Simulation summary

| crystal | space group | functional | plasma frequency [eV] | √⟨v_F²⟩ [×10⁵ m/s] | ρ_0 × λ [×10⁻¹⁶ Ω m²] | smallest principal plasma frequency [eV] | maximum Drude plasma frequency [eV] | best-axis ρλ [×10⁻¹⁶ Ω m²] |
|---|---|---|---|---|---|---|---|---|
| Sc2Rh2Ga3 | C2/m | DFT-r2SCAN | 3.95 | 4.66 | 16.3 | 3.45 | 4.49 | 14.1 |
| TiPdSi | P21/m, No. 11 | DFT-r2SCAN | 1.64 | 2.02 | 40.0 | 1.16 | 2.25 | 24.0 |